{"compound": "diamond (C)", "system": "substitutional Rh (RhC), charge 0, spin 1/2, about C3v symmetry, nucleus: C with 4 C at 1.48 to 1.55 Å, 4.34 Å from the atom with the most spin, mean of 3 alike", "method": "HSE", "A_iso(¹³C) [MHz]": 11.1, "dipolar part of the ¹³C hyperfine interaction, (A∥ − A_iso)/2 [MHz]": 1.57, "site spin magnetisation (Voronoi-cell integration) [electrons]": 0.017, "spin-up minus spin-down s occupation in the atom's PAW sphere [electrons]": 0.002, "site-projected net spin of p character (PAW sphere) [electrons]": 0.005}
{"compound": "4H-CSi", "space_group": "P6₃mc, #186", "system": "Pt dopant on a Si site (PtSi), 4H polytype, charge -1, spin 3/2, on the hexagonal site of Si, about C3v symmetry, nucleus: C with 3 Si at 1.84 Å and 1 Pt at 2.07 Å, 2.07 Å from the atom with the most spin, mean of 3 alike", "method": "DD-PBE0 on HSE06 geometries", "A_iso(¹³C) [MHz]": 7.36, "dipolar part of the ¹³C hyperfine interaction, (A∥ − A_iso)/2 [MHz]": 6.39, "site spin magnetisation (Voronoi-cell integration) [electrons]": 0.278}